Formula & Space group & Case & Theory & Remark & Result \\
\hline
bare Al(111) surface & - & gain peak (mostly the antisymmetric C-H stretch of CH3 bonded to N; the 3rd highest in wavenumber of 5 such) in the infrared difference spectrum (after less before, reacting groups only, field normal to the surface, 20 cm-1 line width) of the step Hf(NMe2)4 → Hf(NMe2)3* + NMe2*, cell area 1.1 nm² & r2SCAN+rVV10 & not checked against measurements; the product may have lower forms & IR intensity gain per cell, expressed as a single line of equal peak height 22 km/mol \\
As dangling-bond defect (two Ga back bonds) in the near-interface region of the Al2O3/GaAs(001) stack with As-terminated GaAs & - & 0.7 Å into the GaAs from interface 1, the upper As-terminated (001) face of GaAs against Al2O3, total charge 0, reaction: among the atoms of As-H + HF, a step that breaks As-H and F-H and forms As-As and H-H & DFT-r2SCAN & one path at one site in one model; not checked against measurements & E_final − [E(isolated neutral passivated site) + E(HF, gas)] -1.68 eV \\
O3 adsorbed on Ge(100)-(2×1), with one SH and one H on each dimer, and every SH on the same side of the row & - & coverage 0.78 per nm², intact & r2SCAN+rVV10 & not checked against measurements; at best metastable, as a reacted form is lower in r2SCAN+rVV10; a bond of the surface opens & E_ads (negative for stable adsorption) -1.29 eV \\
P21/c monoclinic phase of HfO2 with Tm dopants at 6.25% of cation sites and charge-neutralizing O vacancies at 1.56% of sites & - & zero stress, one Hf30Tm2O63 special quasirandom structure (SQS) & r2SCAN+rVV10 & - & monoclinic angle β 99.2 degrees; cell volume per cation 34.55 Å3 \\
hydroxylated α-cristobalite SiO2(101) (single silanols, 4.9 OH/nm²) & - & band of the antisymmetric Mo-Cl stretch of Cl bonded to Mo (the lower in wavenumber of 2 such; one mode per cell) at the reacting site before the step O-MoCl4* + AlMe3 → O-MoMeCl3* + AlMe2Cl (earlier: MoCl5 binds at O-H and loses Cl as HCl), cell area 1.6 nm² & DFT-PBEsol & such values missed their lab check in r2SCAN+rVV10; less sure, as it couples to atoms that were held & harmonic vibrational wavenumber ν̃ 384 1/cm \\
initially bare Si(100), with buckled dimers (p(2×2)), after adding 13.5 F per nm² & - & one impact of a neutral 50 eV Ar atom, incident at 55° from the normal, on a line that passes 1.98 Å from F 1.0 Å above the top and 0.81 Å from F 0.9 Å above the top, slab at 0 K, depths below the host's highest atom, negative above it & r2SCAN molecular dynamics & one trajectory, not a mean & projectile kinetic energy Ek at time 0.8 fs 50.02 eV; projectile kinetic energy Ek at time 5 fs 49.96 eV; projectile kinetic energy Ek at time 9.2 fs 49.64 eV; projectile kinetic energy Ek at time 13.4 fs 48.90 eV; projectile kinetic energy Ek at time 17.7 fs 48.53 eV; projectile kinetic energy Ek at time 21.9 fs 48.50 eV \\
amorphous InGaZnO4 quenched at 3 K/ps & - & O atom (bonded to 3 In and 1 Zn; 3.45 Å from the defect) at an O vacancy holding one H (charge +1; as H on metal; the missing O was bonded to 1 In, 1 Ga and 1 Zn; nearest metals Zn at 1.8 Å, In at 2.0 Å, Ga at 2.5 Å, Ga at 3.3 Å and In at 3.7 Å) & DFT-r2SCAN & not checked against measurements; a learned potential made the glass; without the cell's charged background, about 0.2 eV higher per unit of positive charge; with the core hole its sign may differ & initial-state O 1s core-level binding energy shift relative to the O average in the defect-free film -0.10 eV; initial-state O 1s core-level binding energy shift relative to the same atom in the defect-free structure -0.12 eV \\
third intermediate in the aqueous oxidation of the Ge-Si bond of GeH(OH)2-SiH3 (a cluster model of SiGe) by H2O2 with HF & - & 3 further explicit waters, etchant at 1 mol/L, its parts already together, multistep oxidation; at this point: with the bond broken and nothing in its place & ωB97M-V/SMD//B3LYP-D4 & - & partial charge on the central Ge from IAO population analysis 0.54 e; IAO-derived partial atomic charge on the Si being displaced 1.07 e \\
a-Si3N4 with 4.3 NH2/nm² and 4.3 NH/nm² & - & etch step (*N)2(*NH)SiF + HCl(g) → (*N)(*NH)SiClF + *NH (HCl breaking the Si-N back bond (to *N)), reacting Si: initial d(Si-F) = 1.61 Å, d(Si-N) = 1.70, 1.78, 1.82 Å, 1.78 Å bond broken, 1.16 nm² supercell & RPBE//r2SCAN+rVV10 & not checked against measurements; its edge-sharing tetrahedra may be unusually reactive; one patch of a glass that a learned potential made; one site of one small amorphous model; the surface is metastable, as it has a lower form & reaction energy ΔEr (product relative to isolated reactants) -0.26 eV \\
w-aluminum nitride & - & Na replacing Al, charge +1, spin 3/2, about C3v symmetry, nucleus: Na with 4 N at 2.19 to 2.22 Å, part of the defect, 2.19 Å from the atom with the most spin & DD-PBE0 on HSE06 geometries & - & sodium-23 electric quadrupole coupling constant eQV_zz/h -2.14 MHz; spin-up minus spin-down electron count in the atom's Voronoi cell 0.077 electrons \\
clean bixbyite Y2O3(111) surface & - & etch step CH3Cl(g) → CH3 (on 1 O) + Cl (on 3 Y) (CH3Cl breaking its C-Cl bond), 1.94 nm² surface cell & transition-state theory on RPBE//r2SCAN+rVV10 & not checked against measurements; a lower path may exist & log10 of the forward rate per vacant site (s⁻¹) from the gas at a reactant partial pressure of 1 Torr and 250 °C -9.3; log10 of the forward rate per vacant site (s⁻¹) from the gas at a reactant partial pressure of 1 Torr and 600 °C -4.4; log base 10 of the per-second reaction rate constant of the adsorbed species at 25 °C -11.1; log base 10 of the per-second reaction rate constant of the adsorbed species at 250 °C -0.9 \\
wurtzite GaN with Mg on 8.33% of the cation sites and Sn on 8.33% of the cation sites & - & stress-free, one quasi-random Ga40Mg4Sn4N48 cell, lowest unconstrained path found for polarization reversal in 48 formula units & DFT (LDA) & not checked against measurements & activation barrier for ferroelectric switching 111.3 meV per formula unit \\
Ag impurity in the Σ19 (116)[1-10] symmetric tilt boundary of bcc molybdenum & - & dopant on Mo site, 3.27 dopant atoms/nm² & LAK + Landauer transport & the same calculation in r2SCAN missed its lab check on pure metals' clean boundaries; may not be converged & impurity-induced excess boundary resistance (resistance × area) 0.061 fΩ m²; AR 0.957 fΩ m²; average electron reflection coefficient 53.3 %; Landauer conductance per unit area 0.5572 ×10¹⁵ S/m² \\
hydroxylated alpha-phase Al2O3 (1-102) carrying terminal OH at 4.1 nm⁻² and bridging OH at 4.1 nm⁻² & - & ordered monolayer of the aminosilane C14H16F17NSi (O-H* + R-SiMe2(NMe2) → O-SiMe2R* + HNMe2, R = 1H,1H,2H,2H-perfluorodecyl), 2.74 × 10¹⁴ molecules/cm², 2 per cell & rev-vdW-DF2 & this kind of calculation missed its lab check & z_max(molecules) − z_max(uncoated surface), excluding H atoms 12.5 Å \\
NiCl2(10-14) with one added NiCl2 unit & - & reaction Ni* + 2 Cl* + 2 H(Me2amd)(g) → Ni(Me2amd)2(g) + 2 HCl(g) (Me2amd = N,N'-dimethylacetamidinate) at the added Ni atom (originally bonded to 4 Cl), 1.44 nm² surface cell & HSE06-D3(BJ)//r2SCAN+rVV10 & r2SCAN+rVV10 missed its lab check on which materials etch & total reaction energy per atom removed 2.05 eV \\
gaseous GaMe & - & name: methylgallium & G0W0@ωB97X-D3(BJ)//ωB97X-D3(BJ) & not checked against measurements & ionization energy of occupied level 2, counted from the highest, degenerate levels grouped 12.9 eV; ionization energy of occupied level 3, counted from the highest, degenerate levels grouped 13.7 eV; ionization energy of occupied level 4, counted from the highest, degenerate levels grouped 21.7 eV; ionization energy of occupied level 5, counted from the highest, degenerate levels grouped 25.9 eV \\
hydroxylated rutile SnO2(110) (OH_t 4.7 nm⁻², OH_br 4.7 nm⁻²) & - & S atom (in CH3O3S; bonded to 3 O and C; accepting an H bond from O) of the adsorbed product of the step OH* + MeSO3H → O3SMe* + H2O, surface coverage 0.78 nm⁻² & r2SCAN+rVV10 & the product may have lower forms & min. S-O bond distance 1.44 Å; longest S-O bond distance 1.50 Å; sulfur–carbon bond length 1.76 Å; H···acceptor distance of the hydrogen bond accepted from O 2.67 Å; z − z(top heavy atom of the adsorbate-free surface) 1.4 Å \\
pristine Co(0001) & - & C atom (bonded to 3 H and C) of intact adsorbed BuSH, surface coverage 1.19 nm⁻² & r2SCAN+rVV10 & at best metastable, as a reacted form is lower & min. C-H bond distance 1.09 Å; longest C-H bond distance 1.10 Å; length of the C–C bond 1.52 Å; z − z(top heavy atom of the adsorbate-free surface) 3.9 Å \\
CH3OH on the (111) surface of iridium precovered with 7.8 CO species per nm² & - & surface cell area 1.03 nm² & rev-vdW-DF2 & the layer rearranges into a higher form than its reference, and a lower one may exist & net charge of the adsorbed species by Bader analysis 0.11 e; change in work function due to adsorption -0.50 eV; upper end of the adsorbate's harmonic vibrational spectrum 3596 1/cm \\
Ru(0001) with 0.25 ML of O in hcp hollows, (2×2) & - & band of the antisymmetric Ru-O stretch of O bonded to Hf and three Ru (2 modes per cell) at the reacting site after the step Hf(NMe2)4 → Hf(NMe2)3* + NMe2*, cell area 1.0 nm² & rev-vdW-DF2 & such values missed their lab check in r2SCAN+rVV10; the product may have lower forms & harmonic vibrational frequency (intensity-weighted average) 353 1/cm \\
copper & Fm-3m, no. 225 & Zr_Cu–S_Cu defect pair, supercell size: 108 sites & RPBE on rescaled r2SCAN geometries & the same calculation in r2SCAN missed its lab check on indium's pairs in Cu and Ag & binding energy (most stable structure identified, positive for attraction and negative for repulsion) 0.470 eV \\
monolayer MgCl2 sliding on monolayer ZrS2 from the antiparallel AbC AcB to the antiparallel AbC BaC configuration & - & stacking written from the bottom layer up, anion sites capitalized, lattice mismatch fully accommodated by strain & optB86b-vdW & not checked against measurements; this method probably binds layers somewhat too strongly & interlayer binding energy per unit area for the AbC AcB stacking 17.99 meV/Å²; energy barrier for layer sliding, leaving AbC AcB stacking 15.11 meV per unit cell; area-normalised sliding barrier from the AbC AcB stacking 1.314 meV/Å²; energy barrier for layer sliding, leaving AbC BaC stacking 7.10 meV per unit cell \\
Hf(NH)I* dissociation into HfI* and NH* on the Hf/N-terminated HfN(100) surface & - & - & RPBE//rev-vdW-DF2 & the saddle is mainly another motion than the bond's breaking & ETS − EIS, with the adsorbed reactant as initial state 2.58 eV \\
adsorbed SiH2I2 → adsorbed SiH2I + adsorbed I on Co/Si-terminated CoSi(100) bearing 0.6 iPr-dad ligands per nm² & - & 1.56 nm² cell, iPr-dad: 1,4-diisopropyl-1,4-diazabutadiene & rev-vdW-DF2 & - & breaking Si-I bond distance at the TS 3.60 Å; transition-state imaginary-mode wavenumber with immobile slab atoms, sign dropped 69 1/cm; Bader charge on the adsorbate in the transition state (net) -0.23 e; zero-point energy correction to the forward activation energy -0.03 eV \\
tantalum & P42/mnm, no. 136 & vacancy-trapped sulfur, S in V_Ta at the preferred Ta site, CN = 8 Ta, vacancy cost included, S supplied by H2S with H2 given off & PBEsol on rescaled r2SCAN geometries & not checked against measurements & solution energy E_sol excluding zero-point energy -0.64 eV; E_sol incl. r2SCAN ZPE -0.73 eV \\
CoSi2 & Fm-3m & La migration by the vacancy mechanism, on Si's site, paired with a vacancy of Si & PBEsol on r2SCAN geometries & the same calculation in r2SCAN missed its lab check; a structure wasn't relaxed in its final electronic state; an upper bound & diffusion activation energy at constant vacancy concentration -0.39 eV \\
HZO & Pc, no. 7 & complex of a H interstitial and W replacing Hf, spin magnetic moments of 2 and 1 μB in charge states -1 and -2, respectively, metastable in charge state -2 & DFT-HSE06 & such values missed their lab check & Franck–Condon shift dFC in charge state -1, from the geometry of charge state -2 1.25 eV; dimensionless Huang–Rhys coupling constant S for the defect relaxing in charge state -1 from its charge -2 geometry 55; accepting-mode phonon energy ħΩ for charge state -1, along the -1/-2 configuration coordinate 19 meV; Franck–Condon shift dFC in charge state -2, from the geometry of charge state -1 1.10 eV; dimensionless Huang–Rhys coupling constant S for the defect relaxing in charge state -2 from its charge -1 geometry 45; accepting-mode phonon energy ħΩ for charge state -2, along the -1/-2 configuration coordinate 19 meV \\
SiH2I2* → SiH2I* + I* over Si-terminated Mo3Si(110) in the presence of 3.0 CO per nm² & - & surface cell area 1.35 nm² & RPBE//rev-vdW-DF2 & an adsorbed state may be short-lived & reverse activation barrier from the separately adsorbed products 0.53 eV \\
P at an W site in a-Ru46W28N26 & - & averaged over sites & DFT-r2SCAN & a learned potential made the glass & net atomic charge of P from Bader analysis 1.05 e; Bader volume of P 9.9 Å3; magnetic moment of P 0 μB; NN distance around P 1.71 Å \\
MgZn7Se8 & F-43m & Sb on Se's site, an ordered alloy, on the 16e site with 4 Zn neighbours at a mean 2.47 Å, with the pure elements as reservoirs & r2SCAN with HSE06 band edges & not checked against measurements & defect formation energy at mid-gap 2.60 eV; stable charge state q at midgap EF -1 e \\
HBr adsorbed on hydroxylated monoclinic ZrO2(001), with 7.5 bridging OH per nm² & - & coverage 0.93 per nm², intact & ωB97M-V//r2SCAN+rVV10 & not checked against measurements; at best metastable, as a reacted form is lower in r2SCAN+rVV10 & E_ads (negative for stable adsorption) -0.34 eV \\
Pt(111)/wz-Al0.67Sc0.33N(0001)/Pt(111) heterostructure under short-circuit conditions & - & 8 cation planes thick, ordered alloy with zigzag chains of the rarer cation, fcc Pt strained to fit the film, abrupt single-domain model, polarized from bottom to top, with one N moved from the film's outermost layer into the electrode at the top interface, one per 55 Å², neutral cell, planes counted from the interface that the polarization points away from & r2SCAN+rVV10 & not checked against measurements & out-of-plane polar offset Δz(cation–anion) at cation plane 7 0.48 Å; out-of-plane polar offset Δz(cation–anion) at cation plane 8 0.67 Å \\